formula  space group  functional  result
K2ZnS2  Ibam  r²SCAN+rVV10 shifted to the HSE06 gap  zero-frequency electronic refractive index 1.95; high-frequency dielectric constant ε<sub>∞</sub> 3.82; refractive index n (λ = 589 nm) 2.02; Δn (long-wavelength limit) 0.068; 589 nm birefringence 0.076; reciprocal dispersive power 20
Pd<sub>9</sub>Pt<sub>2</sub>Ag  P4/mmm  r2SCAN meta-GGA  local magnetic moment on Pt 0.40 μB
Co<sub>2</sub>IrGa<sub>3</sub>  P4/mmm  r2SCAN meta-GGA  real part of the dielectric constant at a wavelength of 633 nm 1.7; imaginary part of the relative permittivity at 633 nm 17
K<sub>3</sub>PaSn<sub>2</sub>O<sub>6</sub>  P-3m1  r2SCAN meta-GGA  ab-plane effective electron mass 1.6 m_0
CuSeF  P2/m  r2SCAN meta-GGA  Cu 3d projected DOS at the Fermi level (states/eV per Cu atom) 0.61; Se 4p projected DOS at the Fermi level (states/eV per Se atom) 0.44; F 2p projected DOS at the Fermi level (states/eV per F atom) 0.15
Ni<sub>3</sub>Pt  Pmmm  r2SCAN meta-GGA  magnitude of the Ni spin magnetic moment with spin-orbit coupling 0.88 μB; magnitude of the Pt spin magnetic moment with spin-orbit coupling 0.36 μB; net spin magnetisation including spin-orbit coupling 2.76 μB per formula unit
C3H4F3NO  P21/c  r²SCAN+rVV10  m<sub>e</sub>* (5° from [001]) 3.2 m_0; electron effective mass m* along a direction tilted 5° from the reciprocal axis a* 4.9 m_0
MgAu<sub>5</sub>Sb  P4/mmm  r2SCAN meta-GGA  unscreened intraband plasma energy 7.38 eV; lowest of the three principal unscreened plasma energies 7.28 eV; −Re(ε)/Im(ε) at a wavelength of 633 nm 1.7; solar-weighted absorptance of an optically thick sample 20 %; visible transmittance T<sub>vis</sub> at a film thickness of 10 nm 31 %; width of the energy range where the principal components of Re ε differ in sign 0.00 eV